Simulation summary

| compound | symmetry | method | result |
|---|---|---|---|
| ScHf2Ni2 | P4/mbm | r2SCAN | absolute value of the nuclear quadrupole coupling constant of hafnium 1076 MHz; highest zero-field quadrupole resonance frequency of the Hf nuclei 230 MHz; main component Vzz of the EFG tensor at Ni 5.30 ×10²¹ V/m²; EFG asymmetry parameter η at the Ni site 0.49; absolute value of the nuclear quadrupole coupling constant of nickel 20.8 MHz; highest zero-field quadrupole resonance frequency of the Ni nuclei 10.8 MHz |
| Cs2Ag2HfTe4 | C222 | r²SCAN+rVV10 | absolute value of the nuclear quadrupole coupling constant of hafnium 134 MHz; highest zero-field quadrupole resonance frequency of the Hf nuclei 28.8 MHz; main component Vzz of the EFG tensor at Te 15.2 ×10²¹ V/m²; EFG asymmetry parameter η at the Te site 0.74 |
| Ta4C2PS | P-6m2 | r2SCAN | absolute value of the nuclear quadrupole coupling constant of sulfur 7.27 MHz; highest zero-field quadrupole resonance frequency of the S nuclei 3.63 MHz |
| SrCaPd2In4 | Amm2 | r2SCAN | absolute value of the nuclear quadrupole coupling constant of calcium 2.60 MHz; highest zero-field quadrupole resonance frequency of the Ca nuclei 0.519 MHz |
| CaRuVO6 | P-31c | r2SCAN | absolute value of the nuclear quadrupole coupling constant of ruthenium 16.2 MHz; highest zero-field quadrupole resonance frequency of the Ru nuclei 4.83 MHz; main component Vzz of the EFG tensor at V 1.07 ×10²¹ V/m²; EFG asymmetry parameter η at the V site 0.11; absolute value of the nuclear quadrupole coupling constant of vanadium 1.34 MHz; highest zero-field quadrupole resonance frequency of the V nuclei 0.287 MHz |
| SrNiZn3 | Cmcm | r2SCAN | absolute value of the nuclear quadrupole coupling constant of nickel 17.2 MHz; highest zero-field quadrupole resonance frequency of the Ni nuclei 8.66 MHz |
| Cs2RbCu2Br6 | P-1 | r²SCAN+U+rVV10 | absolute value of the nuclear quadrupole coupling constant of rubidium 14.2 MHz; highest zero-field quadrupole resonance frequency of the Rb nuclei 7.29 MHz; main component Vzz of the EFG tensor at Cu -7.90 ×10²¹ V/m²; EFG asymmetry parameter η at the Cu site 0.06; absolute value of the nuclear quadrupole coupling constant of copper 42.0 MHz; highest zero-field quadrupole resonance frequency of the Cu nuclei 21.0 MHz |
| LaCoNi2Ga4 | R-3m | r2SCAN | absolute value of the nuclear quadrupole coupling constant of cobalt 4.38 MHz; highest zero-field quadrupole resonance frequency of the Co nuclei 0.925 MHz; main component Vzz of the EFG tensor at Ni -0.32 ×10²¹ V/m²; EFG asymmetry parameter η at the Ni site 0.35; absolute value of the nuclear quadrupole coupling constant of nickel 1.26 MHz; highest zero-field quadrupole resonance frequency of the Ni nuclei 0.644 MHz |